Relaxed structures from a DFT study of Mn in place of Al at the 180° domain wall on (11-20) in wurtzite AlN

They can include metastable forms and reference structures, such as a clean host or a free molecule. Learned potentials proposed many of the starting structures, and made any amorphous part.

The defect with the wall at one place (Al119MnN120, charge -1, net moment 5 μB), relaxed in r2SCAN+rVV10:
240
Lattice="9.9454 0 0 0 10.7515 0 -0.0003 2.6871 23.3518" pbc="T T T"
N 2.798 2.967 0.821
Al 4.713 2.979 0.823
N 7.769 2.968 0.822
Al 9.684 2.98 0.826
N 0.312 4.743 0.82
Al 2.227 4.73 0.821
N 5.283 4.743 0.819
Al 7.198 4.732 0.821
N 2.798 8.343 0.819
N 7.77 8.344 0.819
Al 4.713 8.355 0.821
Al 9.685 8.356 0.822
N 0.312 10.118 0.821
Al 2.226 10.106 0.822
N 5.284 10.119 0.819
Al 7.199 10.107 0.821
N 2.808 0.275 2.35
Al 4.699 0.273 2.344
N 7.781 0.276 2.35
Al 9.672 0.274 2.344
Al 2.212 2.061 2.345
Al 7.185 2.061 2.345
Al 4.699 5.649 2.343
Al 9.671 5.65 2.343
N 2.808 5.651 2.349
N 7.78 5.652 2.349
N 0.322 7.435 2.349
Al 2.213 7.437 2.343
N 5.294 7.435 2.349
Al 7.185 7.437 2.344
N 0.322 2.059 2.352
N 5.294 2.059 2.351
N 2.803 2.958 3.899
Al 4.701 2.96 3.9
N 7.776 2.958 3.899
Al 9.674 2.96 3.9
N 0.317 4.752 3.895
Al 2.215 4.75 3.898
N 5.29 4.752 3.897
Al 7.187 4.75 3.898
N 2.804 8.334 3.897
Al 4.701 8.336 3.899
N 7.776 8.334 3.897
Al 9.674 8.336 3.898
N 0.317 10.128 3.898
Al 2.215 10.126 3.899
N 5.29 10.128 3.898
Al 7.187 10.126 3.899
N 0.322 2.059 5.446
N 5.295 2.059 5.447
Al 9.672 5.649 5.45
N 2.81 5.651 5.444
N 7.781 5.652 5.445
N 0.322 7.435 5.445
N 5.295 7.435 5.446
N 2.808 11.026 5.446
N 7.781 11.027 5.447
Al 2.212 2.06 5.454
Al 7.185 2.062 5.455
Al 4.699 5.649 5.453
Al 2.213 7.437 5.454
Al 7.185 7.437 5.454
Al 4.699 11.024 5.455
Al 9.671 11.025 5.454
N 2.799 2.966 6.977
Al 4.713 2.978 6.978
N 7.77 2.968 6.978
Al 9.685 2.98 6.976
N 0.315 4.742 6.966
Al 2.229 4.73 6.973
N 5.283 4.742 6.975
Al 7.198 4.732 6.976
N 2.798 8.343 6.976
N 7.77 8.344 6.976
Al 4.713 8.354 6.977
Al 9.684 8.356 6.974
N 0.312 10.118 6.975
Al 2.227 10.106 6.976
N 5.284 10.119 6.978
Al 7.199 10.107 6.978
Al 2.899 2.042 8.619
Al 7.873 2.044 8.62
N 4.814 2.054 8.608
N 9.788 2.053 8.602
Al 0.415 5.668 8.605
N 2.33 5.655 8.6
Al 5.384 5.666 8.617
N 7.298 5.656 8.604
Al 2.899 7.418 8.618
N 4.814 7.43 8.607
Al 7.872 7.418 8.618
N 9.787 7.431 8.601
Al 0.413 11.041 8.617
N 2.329 11.029 8.607
Al 5.386 11.042 8.62
N 7.3 11.031 8.607
Al 0.42 2.964 10.139
N 2.313 2.962 10.137
Al 5.398 2.962 10.142
N 7.289 2.963 10.14
Al 2.907 4.748 10.139
N 4.797 4.745 10.132
N 9.775 4.749 10.107
Al 7.888 4.751 10.141
Al 0.423 8.332 10.139
N 2.314 8.336 10.137
Al 5.397 8.334 10.143
N 7.286 8.338 10.136
Al 2.911 10.12 10.14
N 4.801 10.12 10.138
Al 7.884 10.122 10.141
N 9.774 10.116 10.13
N 9.778 2.043 11.671
Al 2.903 2.061 11.696
N 4.8 2.059 11.684
Al 7.884 2.06 11.7
Al 0.413 5.636 11.688
N 2.318 5.643 11.684
Al 5.392 5.647 11.691
N 7.277 5.652 11.677
Al 2.899 7.434 11.702
N 4.796 7.439 11.688
Al 7.879 7.436 11.698
N 9.776 7.44 11.684
Al 0.422 11.019 11.686
N 2.321 11.018 11.685
Al 5.392 11.022 11.697
N 7.287 11.02 11.687
N 9.717 4.673 13.111
N 7.276 2.94 13.245
Al 0.41 2.954 13.234
N 2.317 2.953 13.24
Al 5.39 2.95 13.245
Al 2.917 4.749 13.246
N 4.821 4.738 13.225
Al 7.87 4.744 13.238
N 2.317 8.338 13.244
Al 5.39 8.338 13.243
N 7.276 8.339 13.231
Al 2.9 10.126 13.247
N 4.798 10.131 13.243
Al 7.882 10.123 13.244
N 9.777 10.145 13.228
Al 0.411 8.342 13.252
Al 2.895 2.065 14.799
N 4.794 2.059 14.799
Al 7.878 2.059 14.799
N 9.774 2.058 14.799
Mn 0.421 5.641 14.799
N 2.484 5.644 14.799
Al 5.364 5.645 14.799
N 7.274 5.643 14.799
Al 2.917 7.438 14.799
Al 7.87 7.446 14.799
N 4.821 7.46 14.799
N 9.718 7.586 14.799
Al 0.411 11.02 14.799
N 2.312 11.021 14.799
Al 5.39 11.021 14.799
N 7.288 11.014 14.799
Al 0.411 8.342 16.345
N 7.276 2.94 16.353
Al 0.411 2.954 16.363
N 2.317 2.952 16.358
Al 5.39 2.951 16.352
Al 2.917 4.748 16.351
N 4.821 4.738 16.373
Al 7.87 4.743 16.359
N 2.317 8.338 16.354
Al 5.39 8.338 16.354
N 7.276 8.339 16.367
Al 2.9 10.126 16.35
N 4.798 10.132 16.355
Al 7.882 10.122 16.353
N 9.777 10.145 16.37
N 9.718 4.673 16.487
Al 2.902 2.062 17.904
Al 7.883 2.061 17.9
Al 0.412 5.635 17.912
N 2.318 5.643 17.913
Al 5.39 5.646 17.909
N 7.277 5.653 17.921
Al 2.897 7.434 17.898
N 4.795 7.439 17.909
Al 7.878 7.436 17.902
N 9.775 7.439 17.913
Al 0.421 11.018 17.914
N 2.32 11.019 17.912
Al 5.391 11.021 17.903
N 7.287 11.02 17.91
N 4.799 12.81 17.913
N 9.778 12.793 17.926
Al 0.417 2.962 19.454
N 2.317 2.957 19.464
Al 5.394 2.96 19.451
N 7.292 2.959 19.46
Al 2.904 4.75 19.454
N 4.801 4.749 19.468
Al 7.885 4.753 19.452
N 9.779 4.753 19.493
Al 0.419 8.329 19.454
N 2.318 8.332 19.463
Al 5.393 8.332 19.45
N 7.29 8.333 19.465
Al 2.908 10.122 19.453
N 4.805 10.124 19.462
Al 7.88 10.124 19.452
N 9.777 10.12 19.47
Al 0.427 5.649 21.023
Al 5.398 5.647 21.011
N 2.317 5.651 21.017
N 7.287 5.65 21.015
Al 2.912 7.435 21.009
N 4.802 7.434 21.011
Al 7.884 7.435 21.01
N 9.774 7.434 21.017
Al 0.425 11.024 21.011
N 2.316 11.025 21.011
Al 5.398 11.024 21.008
N 7.289 11.026 21.01
Al 2.911 12.811 21.008
N 4.802 12.809 21.01
Al 7.885 12.813 21.007
N 9.775 12.808 21.015
Al 0.413 2.978 22.533
N 2.329 2.965 22.542
Al 5.386 2.978 22.531
N 7.301 2.966 22.541
Al 2.901 4.729 22.534
N 4.815 4.741 22.544
Al 7.873 4.73 22.533
N 2.329 8.342 22.542
N 7.301 8.343 22.542
Al 0.413 8.355 22.533
Al 5.386 8.354 22.53
Al 2.9 10.106 22.531
N 4.815 10.118 22.541
Al 7.872 10.106 22.531
N 9.788 10.118 22.544
N 9.788 4.741 22.553

The defect with the wall at one place (Al119MnN120, charge -1, net moment 5 μB), relaxed in r2SCAN+rVV10:
240
Lattice="9.9454 0 0 0 10.7515 0 -0.0003 2.6871 23.3518" pbc="T T T"
N 2.8 2.969 0.813
Al 4.714 2.979 0.826
N 7.771 2.966 0.812
Al 9.687 2.978 0.822
N 0.312 4.741 0.808
Al 2.226 4.732 0.826
N 5.285 4.742 0.813
Al 7.202 4.731 0.825
N 2.802 8.344 0.809
N 7.77 8.343 0.806
Al 4.716 8.354 0.823
Al 9.685 8.357 0.811
N 0.313 10.119 0.806
Al 2.228 10.106 0.824
N 5.286 10.119 0.812
Al 7.201 10.106 0.824
N 2.813 0.275 2.341
Al 4.703 0.271 2.348
N 7.786 0.273 2.343
N 0.326 2.053 2.336
Al 2.216 2.059 2.347
N 5.298 2.057 2.344
Al 7.189 2.057 2.346
N 7.787 5.65 2.342
N 2.811 5.652 2.346
Al 4.702 5.65 2.348
Al 9.68 5.652 2.345
N 0.325 7.437 2.312
Al 2.212 7.44 2.346
N 5.303 7.433 2.338
Al 7.193 7.437 2.344
Al 9.677 11.02 2.345
N 2.813 2.957 3.892
Al 4.708 2.959 3.902
N 7.78 2.955 3.89
Al 9.678 2.956 3.892
N 0.321 4.731 3.877
Al 2.216 4.749 3.905
N 5.3 4.747 3.89
Al 7.197 4.75 3.902
N 2.822 8.341 3.882
Al 4.709 8.335 3.897
N 7.781 8.331 3.89
Al 9.687 8.325 3.894
N 0.324 10.129 3.889
Al 2.221 10.124 3.904
N 5.304 10.128 3.894
Al 7.201 10.122 3.908
N 0.382 7.362 5.317
N 0.323 2.082 5.434
Al 2.218 2.059 5.45
N 5.302 2.068 5.449
N 7.783 5.641 5.446
Al 9.689 5.643 5.44
Al 2.23 7.432 5.444
N 5.279 7.426 5.431
N 2.824 11.028 5.436
Al 4.71 11.027 5.449
N 7.783 11.026 5.449
Al 7.2 2.063 5.453
N 2.824 5.629 5.451
Al 4.71 5.639 5.451
Al 7.182 7.437 5.452
Al 9.689 11.03 5.457
N 2.812 2.951 7.005
Al 4.71 2.958 7.005
N 7.788 2.957 7.005
Al 9.689 2.956 7.005
N 0.326 4.747 7.005
Al 2.222 4.748 7.005
N 5.306 4.747 7.005
Al 7.205 4.753 7.005
N 2.825 8.332 7.005
Al 4.736 8.333 7.005
N 7.615 8.333 7.005
Mn 9.678 8.33 7.005
Al 2.231 10.134 7.005
N 5.279 10.148 7.005
Al 7.182 10.126 7.005
N 0.382 10.274 7.005
N 0.323 2.082 8.575
Al 2.218 2.059 8.559
N 5.302 2.068 8.561
Al 7.2 2.063 8.556
N 2.824 5.628 8.559
Al 4.71 5.639 8.558
N 7.783 5.641 8.564
Al 9.689 5.643 8.569
Al 2.23 7.432 8.565
N 5.279 7.426 8.578
Al 7.182 7.436 8.557
N 2.824 11.027 8.573
Al 4.71 11.027 8.56
N 7.783 11.026 8.56
Al 9.689 11.03 8.552
N 0.383 7.361 8.693
N 2.813 2.957 10.116
Al 4.709 2.958 10.109
N 7.78 2.956 10.118
Al 9.679 2.955 10.12
N 0.322 4.73 10.132
Al 2.217 4.749 10.106
N 5.301 4.747 10.119
Al 7.198 4.75 10.11
N 2.823 8.341 10.127
Al 4.71 8.334 10.115
N 7.782 8.332 10.119
Al 9.688 8.324 10.117
N 0.324 10.127 10.119
Al 2.222 10.125 10.108
N 5.305 10.127 10.115
Al 7.202 10.123 10.104
N 0.323 2.057 11.676
Al 2.22 2.06 11.658
N 5.295 2.061 11.668
Al 7.192 2.059 11.659
N 2.808 5.647 11.666
Al 4.706 5.648 11.657
N 7.783 5.646 11.669
Al 9.683 5.651 11.66
N 0.32 7.442 11.699
Al 2.215 7.441 11.658
N 5.299 7.438 11.674
Al 7.196 7.438 11.66
N 2.81 11.022 11.67
Al 4.707 11.02 11.656
N 7.782 11.02 11.669
Al 9.681 11.018 11.66
N 2.811 2.963 13.216
Al 4.701 2.961 13.214
N 7.784 2.962 13.217
Al 9.675 2.961 13.217
N 0.325 4.745 13.221
Al 2.215 4.75 13.213
N 5.297 4.746 13.216
Al 7.189 4.748 13.214
N 2.813 8.338 13.221
Al 4.702 8.336 13.217
N 7.782 8.339 13.223
Al 9.673 8.338 13.228
N 0.325 10.123 13.223
Al 2.216 10.123 13.216
N 5.298 10.122 13.217
Al 7.188 10.124 13.215
Al 2.227 2.043 14.737
Al 7.2 2.043 14.737
N 5.285 2.055 14.747
N 2.799 5.655 14.747
Al 4.714 5.667 14.736
N 7.771 5.654 14.748
Al 9.687 5.667 14.739
Al 2.227 7.419 14.739
Al 7.199 7.418 14.739
N 2.799 11.032 14.748
Al 4.714 11.043 14.736
N 7.771 11.031 14.748
Al 9.686 11.044 14.739
N 0.312 2.055 14.75
N 0.312 7.43 14.759
N 5.285 7.43 14.75
Al 0.415 2.98 16.38
N 2.33 2.968 16.377
Al 5.387 2.979 16.378
N 7.302 2.967 16.377
Al 2.901 4.731 16.378
N 4.816 4.743 16.377
Al 7.874 4.73 16.379
N 9.788 4.742 16.379
N 2.331 8.344 16.379
N 7.302 8.343 16.379
Al 0.416 8.356 16.384
Al 5.387 8.355 16.38
Al 2.902 10.107 16.379
N 4.817 10.119 16.376
Al 7.873 10.106 16.379
N 9.788 10.119 16.378
Al 2.915 2.061 17.901
Al 7.887 2.061 17.901
Al 0.428 5.649 17.902
Al 5.401 5.649 17.902
N 2.319 5.651 17.907
N 7.292 5.651 17.907
Al 2.915 7.437 17.903
N 4.806 7.434 17.909
Al 7.887 7.436 17.903
N 9.778 7.435 17.91
Al 0.429 11.025 17.901
N 2.32 11.027 17.907
Al 5.401 11.025 17.901
N 7.292 11.027 17.907
N 4.806 12.811 17.907
N 9.778 12.811 17.907
Al 0.426 2.96 19.456
N 2.324 2.958 19.455
Al 5.399 2.96 19.457
N 7.296 2.958 19.455
Al 7.885 4.75 19.457
Al 2.913 4.75 19.457
N 4.81 4.752 19.456
N 9.783 4.752 19.456
Al 0.426 8.336 19.458
N 2.324 8.334 19.457
Al 5.399 8.335 19.458
N 7.296 8.334 19.456
Al 2.913 10.126 19.456
N 4.81 10.127 19.454
Al 7.885 10.126 19.455
N 9.783 10.128 19.453
Al 0.428 5.649 21.011
Al 5.401 5.649 21.012
N 2.319 5.651 21.005
N 7.291 5.65 21.004
Al 2.914 7.437 21.013
N 4.805 7.434 21.005
Al 7.888 7.436 21.012
N 9.778 7.434 21.004
Al 0.428 11.025 21.008
N 2.319 11.027 21.003
Al 5.4 11.024 21.01
N 7.29 11.027 21.001
Al 2.915 12.813 21.011
N 4.805 12.811 21.004
Al 7.887 12.812 21.011
N 9.778 12.811 21.002
Al 0.415 2.98 22.532
N 2.33 2.968 22.533
Al 5.387 2.979 22.535
N 7.302 2.967 22.534
Al 2.901 4.731 22.535
N 4.816 4.742 22.535
Al 7.873 4.73 22.534
N 9.787 4.742 22.532
N 2.33 8.344 22.535
N 7.301 8.341 22.535
Al 0.414 8.355 22.534
Al 5.387 8.354 22.535
Al 2.901 10.107 22.534
N 4.817 10.117 22.532
Al 7.871 10.105 22.53
N 9.785 10.117 22.524

The defect with the wall at one place (Al119MnN120, charge -1, net moment 5 μB), relaxed in r2SCAN+rVV10:
240
Lattice="9.9454 0 0 0 10.7515 0 -0.0003 2.6871 23.3518" pbc="T T T"
N 2.796 2.967 0.815
Al 4.711 2.979 0.822
N 7.768 2.967 0.815
Al 9.683 2.98 0.821
N 0.309 4.743 0.815
Al 2.224 4.73 0.822
N 5.282 4.742 0.815
Al 7.197 4.731 0.822
N 2.796 8.342 0.816
N 7.768 8.342 0.816
Al 4.711 8.354 0.822
Al 9.683 8.355 0.823
N 0.309 10.118 0.812
Al 2.224 10.106 0.82
N 5.282 10.118 0.814
Al 7.197 10.106 0.821
N 2.807 0.275 2.343
Al 4.697 0.273 2.343
N 7.779 0.275 2.344
Al 9.67 0.273 2.34
N 0.32 2.059 2.344
Al 2.211 2.06 2.343
N 5.293 2.059 2.346
Al 7.184 2.061 2.344
Al 4.698 5.648 2.345
Al 9.67 5.649 2.344
N 2.807 5.65 2.345
N 7.779 5.651 2.346
N 0.321 7.434 2.345
Al 2.211 7.436 2.344
N 5.293 7.434 2.346
Al 7.184 7.436 2.346
N 2.803 2.958 3.893
Al 4.7 2.959 3.9
N 7.775 2.958 3.893
Al 9.672 2.96 3.897
Al 2.213 4.749 3.899
N 0.316 4.752 3.892
N 5.289 4.751 3.895
Al 7.187 4.75 3.901
N 2.803 8.332 3.894
Al 4.701 8.335 3.901
N 7.775 8.333 3.895
Al 9.673 8.335 3.9
N 0.316 10.127 3.885
Al 2.214 10.125 3.897
N 5.29 10.126 3.891
Al 7.187 10.125 3.899
N 0.321 2.058 5.437
N 5.294 2.059 5.444
N 2.809 5.65 5.442
N 7.78 5.651 5.446
N 0.32 7.433 5.442
N 5.295 7.433 5.444
N 2.811 11.026 5.437
N 7.78 11.027 5.441
Al 9.672 11.024 5.444
Al 2.211 2.058 5.452
Al 7.185 2.061 5.455
Al 4.699 5.647 5.455
Al 9.671 5.648 5.454
Al 2.21 7.435 5.454
Al 7.187 7.438 5.458
Al 4.699 11.023 5.451
N 0.323 10.119 6.946
N 2.795 2.962 6.973
Al 4.708 2.974 6.98
N 7.772 2.967 6.973
Al 9.687 2.974 6.975
N 0.316 4.735 6.966
Al 2.229 4.725 6.973
N 5.282 4.739 6.975
Al 7.198 4.729 6.979
N 2.797 8.34 6.973
N 7.771 8.347 6.978
Al 4.711 8.353 6.977
Al 9.688 8.36 6.979
Al 2.228 10.106 6.971
N 5.28 10.116 6.968
Al 7.197 10.11 6.979
Al 2.889 2.038 8.622
Al 7.875 2.041 8.62
N 4.803 2.055 8.609
N 9.79 2.055 8.601
N 2.333 5.649 8.601
Al 0.416 5.66 8.607
Al 5.383 5.665 8.618
N 7.295 5.654 8.606
Al 2.895 7.416 8.616
N 4.809 7.425 8.603
Al 7.879 7.416 8.62
N 9.791 7.408 8.588
Al 0.408 11.031 8.608
N 2.332 11.023 8.6
Al 5.38 11.043 8.613
N 7.281 11.041 8.599
N 9.714 10.043 10.002
Al 0.417 2.967 10.146
N 2.315 2.965 10.141
Al 5.396 2.964 10.137
N 7.276 2.967 10.128
Al 2.906 4.747 10.14
Al 7.888 4.744 10.137
N 4.797 4.751 10.141
N 9.776 4.764 10.126
Al 0.417 8.331 10.126
N 2.315 8.331 10.137
Al 5.396 8.328 10.137
N 7.276 8.32 10.142
Al 2.924 10.12 10.139
N 4.819 10.109 10.123
Al 7.874 10.117 10.129
Al 2.92 2.06 11.696
N 4.823 2.084 11.694
Al 7.872 2.069 11.697
N 9.72 2.209 11.694
Al 0.414 5.643 11.696
N 2.314 5.644 11.694
Al 5.392 5.645 11.697
N 7.291 5.638 11.694
Al 2.898 7.44 11.696
N 4.796 7.435 11.694
Al 7.88 7.435 11.696
N 9.776 7.434 11.693
Mn 0.424 11.015 11.694
N 2.487 11.019 11.693
Al 5.366 11.02 11.696
N 7.276 11.018 11.694
Al 0.412 2.965 13.241
Al 5.391 2.962 13.25
Al 2.901 4.75 13.246
Al 7.883 4.746 13.248
Al 5.391 8.325 13.248
N 7.277 8.316 13.248
Al 2.918 10.123 13.246
N 2.318 2.961 13.25
N 7.277 2.963 13.263
N 4.799 4.755 13.251
N 9.778 4.768 13.265
Al 0.411 8.33 13.258
N 2.318 8.328 13.254
N 4.822 10.113 13.268
Al 7.87 10.119 13.254
N 9.718 10.048 13.381
Al 2.898 2.058 14.793
N 4.796 2.062 14.805
Al 7.879 2.059 14.797
N 9.776 2.063 14.809
Al 0.421 5.642 14.809
N 2.32 5.643 14.808
Al 5.391 5.645 14.799
N 7.287 5.644 14.806
Al 2.902 7.437 14.799
N 4.8 7.433 14.809
Al 7.884 7.436 14.796
N 9.778 7.417 14.821
Al 0.413 11.011 14.806
N 2.318 11.018 14.808
Al 5.391 11.021 14.804
N 7.277 11.028 14.816
Al 5.392 2.955 16.348
Al 2.907 4.746 16.35
Al 7.879 4.748 16.349
Al 5.393 8.334 16.348
Al 7.884 10.128 16.349
Al 0.419 2.953 16.351
N 2.317 2.956 16.357
N 7.289 2.957 16.36
N 4.804 4.747 16.357
N 9.777 4.743 16.365
Al 0.416 8.337 16.351
N 2.316 8.333 16.358
N 7.291 8.334 16.355
Al 2.903 10.126 16.351
N 4.8 10.123 16.363
N 9.779 10.128 16.387
Al 2.907 2.061 17.902
N 4.805 2.061 17.908
Al 7.88 2.061 17.902
N 9.777 2.062 17.914
Al 0.42 5.645 17.904
N 2.319 5.645 17.908
Al 5.394 5.645 17.901
N 7.291 5.646 17.908
Al 2.906 7.438 17.901
N 4.805 7.436 17.908
Al 7.881 7.439 17.9
N 9.778 7.436 17.912
Al 0.422 11.022 17.915
N 2.32 11.022 17.914
Al 5.393 11.02 17.904
N 7.29 11.021 17.912
Al 0.422 2.959 19.454
N 2.32 2.958 19.46
Al 5.395 2.958 19.451
N 7.292 2.958 19.46
Al 2.909 4.749 19.452
N 4.806 4.75 19.459
Al 7.881 4.749 19.451
N 9.779 4.75 19.462
Al 0.422 8.334 19.454
N 2.32 8.333 19.46
Al 5.395 8.334 19.451
N 7.293 8.333 19.459
Al 2.909 10.124 19.454
N 4.806 10.125 19.462
Al 7.882 10.125 19.454
N 9.779 10.125 19.47
Al 0.425 5.649 21.01
N 2.316 5.65 21.007
Al 5.398 5.648 21.009
N 7.289 5.65 21.007
Al 2.912 7.435 21.009
N 4.803 7.433 21.007
Al 7.885 7.435 21.009
N 9.775 7.434 21.009
Al 0.426 11.024 21.014
N 2.317 11.025 21.01
Al 5.399 11.024 21.01
N 7.288 11.025 21.01
Al 2.912 12.811 21.009
N 4.803 12.809 21.007
Al 7.885 12.811 21.009
N 9.775 12.81 21.009
Al 0.412 2.979 22.531
N 2.328 2.966 22.537
Al 5.385 2.978 22.531
N 7.3 2.966 22.538
Al 2.899 4.73 22.531
N 4.814 4.742 22.538
Al 7.871 4.73 22.531
N 9.786 4.742 22.538
N 2.327 8.341 22.538
N 7.3 8.341 22.538
Al 0.412 8.354 22.532
Al 5.385 8.354 22.531
Al 2.899 10.105 22.533
N 4.814 10.117 22.539
Al 7.871 10.105 22.533
N 9.786 10.117 22.541

The defect with the wall at one place (Al119MnN120, charge -1, net moment 5 μB), relaxed in r2SCAN+rVV10:
240
Lattice="9.9454 0 0 0 10.7515 0 -0.0003 2.6871 23.3518" pbc="T T T"
N 2.794 2.967 0.815
Al 4.709 2.979 0.821
N 7.766 2.967 0.814
Al 9.681 2.98 0.821
N 0.308 4.743 0.815
Al 2.222 4.73 0.822
N 5.28 4.743 0.815
Al 7.195 4.731 0.821
N 2.794 8.342 0.816
N 7.766 8.343 0.816
Al 4.709 8.355 0.822
Al 9.681 8.355 0.823
N 0.308 10.118 0.812
Al 2.222 10.106 0.82
N 5.28 10.118 0.813
Al 7.194 10.106 0.82
N 2.804 0.275 2.343
Al 4.694 0.273 2.341
N 7.776 0.276 2.342
Al 9.667 0.274 2.338
N 0.317 2.06 2.343
Al 2.208 2.06 2.343
N 5.29 2.059 2.345
Al 7.18 2.061 2.342
Al 4.694 5.649 2.343
Al 9.667 5.65 2.342
N 2.804 5.65 2.345
N 7.776 5.651 2.345
N 0.318 7.434 2.345
Al 2.208 7.436 2.344
N 5.29 7.434 2.346
Al 7.181 7.436 2.344
N 2.799 2.958 3.893
Al 4.697 2.959 3.9
N 7.771 2.96 3.891
Al 9.669 2.96 3.898
N 0.313 4.752 3.891
Al 2.211 4.75 3.901
N 5.285 4.751 3.893
Al 7.183 4.751 3.901
N 2.8 8.334 3.893
Al 4.697 8.335 3.901
N 7.772 8.335 3.893
Al 9.67 8.335 3.901
N 0.313 10.126 3.884
Al 2.211 10.126 3.899
N 5.285 10.126 3.889
Al 7.183 10.127 3.897
N 0.312 2.063 5.439
Al 2.209 2.061 5.449
N 5.285 2.063 5.444
Al 7.183 2.063 5.448
N 2.8 5.645 5.445
Al 4.697 5.647 5.449
N 7.772 5.648 5.444
Al 9.671 5.647 5.447
N 0.312 7.439 5.444
Al 2.209 7.438 5.449
N 5.288 7.438 5.444
N 2.8 11.022 5.441
Al 4.696 11.022 5.445
N 7.771 11.023 5.438
Al 9.669 11.023 5.437
Al 7.186 7.44 5.452
N 2.8 2.958 6.994
Al 4.689 2.96 7.005
N 7.776 2.966 6.989
Al 9.667 2.957 7.005
N 0.318 4.742 6.986
Al 2.207 4.743 7.006
N 5.29 4.745 6.993
Al 7.181 4.749 7.005
N 2.807 8.337 6.991
Al 4.695 8.337 7.005
N 7.779 8.34 6.997
Al 9.672 8.341 7.012
N 0.32 10.126 6.968
Al 2.208 10.124 7.005
N 5.29 10.12 6.984
Al 7.179 10.127 7.002
Al 2.22 2.033 8.534
N 0.307 2.053 8.522
N 5.271 2.061 8.525
Al 7.187 2.05 8.525
N 2.8 5.647 8.523
Al 4.711 5.665 8.527
N 7.767 5.654 8.523
Al 9.685 5.667 8.517
N 0.325 7.413 8.511
Al 2.229 7.412 8.524
N 5.28 7.427 8.523
Al 7.197 7.418 8.531
N 2.805 11.025 8.522
Al 4.72 11.04 8.523
N 7.741 11.044 8.513
Al 9.666 11.035 8.507
N 9.742 10.038 10.035
N 7.285 2.976 10.15
N 9.795 4.763 10.144
N 4.839 10.109 10.14
Al 0.408 2.987 10.171
N 2.331 2.965 10.158
Al 5.383 2.986 10.168
Al 2.894 4.729 10.169
N 4.809 4.75 10.162
Al 7.881 4.728 10.168
Al 0.415 8.344 10.16
N 2.338 8.33 10.155
Al 5.384 8.347 10.17
N 7.286 8.326 10.167
Al 2.915 10.1 10.169
Al 7.874 10.098 10.159
Al 2.925 2.055 11.691
N 4.822 2.078 11.697
Al 7.878 2.067 11.69
N 9.719 2.206 11.696
Al 0.421 5.644 11.694
N 2.314 5.646 11.698
Al 5.4 5.648 11.693
N 7.292 5.642 11.697
Al 2.906 7.435 11.694
N 4.797 7.43 11.699
Al 7.888 7.434 11.693
N 9.778 7.428 11.698
Mn 0.43 11.021 11.698
N 2.485 11.018 11.698
Al 5.376 11.022 11.691
N 7.28 11.022 11.696
Al 0.416 2.964 13.243
N 2.322 2.959 13.249
Al 2.905 4.747 13.249
N 7.281 8.314 13.249
Al 2.923 10.121 13.249
Al 5.394 2.962 13.252
N 7.28 2.961 13.262
Al 7.886 4.745 13.251
N 4.803 4.755 13.251
N 9.781 4.768 13.265
Al 0.416 8.328 13.263
N 2.322 8.325 13.254
Al 5.395 8.326 13.251
N 4.826 10.113 13.267
Al 7.874 10.117 13.258
N 9.72 10.045 13.386
Al 2.9 2.057 14.793
N 4.798 2.062 14.805
Al 7.881 2.059 14.797
N 9.778 2.062 14.809
Al 0.424 5.64 14.81
N 2.323 5.641 14.809
Al 5.394 5.644 14.799
N 7.289 5.643 14.807
Al 2.905 7.435 14.8
N 4.802 7.433 14.81
Al 7.887 7.435 14.796
N 9.781 7.415 14.824
Al 0.415 11.009 14.807
N 2.321 11.017 14.81
Al 5.393 11.021 14.804
N 7.279 11.028 14.817
Al 5.394 2.954 16.348
Al 7.881 4.747 16.35
Al 5.395 8.334 16.349
Al 7.886 10.128 16.35
Al 0.42 2.951 16.352
N 2.319 2.955 16.358
N 7.291 2.957 16.36
Al 2.909 4.745 16.351
N 4.806 4.746 16.358
N 9.779 4.742 16.366
Al 0.418 8.336 16.352
N 2.318 8.332 16.359
N 7.293 8.334 16.356
Al 2.905 10.125 16.352
N 4.802 10.123 16.364
N 9.78 10.127 16.389
Al 2.908 2.061 17.902
N 4.806 2.06 17.909
Al 7.881 2.06 17.903
N 9.778 2.061 17.915
Al 0.421 5.644 17.904
N 2.32 5.644 17.909
Al 5.395 5.644 17.901
N 7.293 5.646 17.908
Al 2.908 7.437 17.902
N 4.806 7.436 17.908
Al 7.882 7.438 17.901
N 9.779 7.435 17.913
Al 0.423 11.022 17.916
N 2.321 11.022 17.915
Al 5.394 11.019 17.904
N 7.291 11.021 17.912
Al 0.423 2.959 19.454
N 2.321 2.957 19.46
Al 5.396 2.958 19.451
N 7.293 2.958 19.46
Al 2.909 4.749 19.452
N 4.807 4.75 19.459
Al 7.882 4.749 19.452
N 9.779 4.75 19.462
Al 0.422 8.334 19.454
N 2.321 8.332 19.46
Al 5.396 8.333 19.452
N 7.293 8.333 19.459
Al 2.91 10.124 19.455
N 4.807 10.124 19.462
Al 7.882 10.125 19.454
N 9.779 10.125 19.471
Al 0.425 5.648 21.01
N 2.316 5.649 21.008
Al 5.398 5.648 21.009
N 7.288 5.65 21.007
Al 2.912 7.435 21.01
N 4.802 7.433 21.008
Al 7.884 7.435 21.009
N 9.775 7.433 21.01
Al 0.425 11.024 21.015
N 2.316 11.025 21.01
Al 5.398 11.024 21.011
N 7.288 11.025 21.009
Al 2.912 12.811 21.009
N 4.802 12.809 21.007
Al 7.884 12.811 21.009
N 9.775 12.81 21.009
Al 0.411 2.979 22.531
N 2.326 2.966 22.538
Al 5.384 2.978 22.53
N 7.298 2.966 22.537
Al 2.898 4.729 22.531
N 4.812 4.742 22.538
Al 7.87 4.729 22.531
N 9.785 4.742 22.538
N 2.326 8.341 22.538
N 7.298 8.341 22.538
Al 0.411 8.354 22.532
Al 5.384 8.354 22.531
Al 2.898 10.105 22.533
N 4.812 10.117 22.539
Al 7.87 10.105 22.532
N 9.785 10.117 22.542
